Within CCSD(T)//PBE0-D3(BJ), the gas-phase reaction Al(CH3CH2CH2CH2)(CH3)2 → Al(C2H5)(CH3)2 + C2H4 (remark: not checked against measurements) is found to have a molar enthalpy of reaction at 298 K of 100.7 kJ mol⁻¹.
Within PBEsol at r2SCAN's lattice, the point defect Mg_Si in Si (defect charge +1, local symmetry Td) is found to have a Mg–Si separation averaged over 4 neighbours of the defect's magnesium atom (64-site supercell, single-k-point sampling) of 2.603 Å.
SnO2 (space group P42/mnm) with 3.12% of the Sn atoms replaced by Zr (8.6×10²⁰ cm⁻³) (periodically repeated neutral dopants, lattice constants fixed at the undoped r2SCAN values, no SOC) was studied in HSE06 on r2SCAN geometries (remark: not checked against measurements), where its scattering potential of the dopant for conduction electrons (product of cell volume and r.m.s. matrix element, wave vector change 0.66 Å⁻¹, 1.28 eV from the band edge) equals 73 eV Å³.
The reaction AsH3(g) + H* → AsH2* + H2(g) (exchange with a surface group; the two bonds swap partners) at a surface Ge atom on H-covered Ge(110) (1.36 nm² surface cell) was studied in transition-state theory on RPBE//r2SCAN+rVV10 (remark: not checked against measurements), where its log10(rate/s⁻¹) per free site from the gas at 1 Torr, 300 °C equals -14.3, its log10(rate/s⁻¹) per free site from the gas at 1 Torr, 400 °C equals -11.7 and its log10(rate/s⁻¹) per free site from the gas at 1 Torr, 500 °C equals -9.7.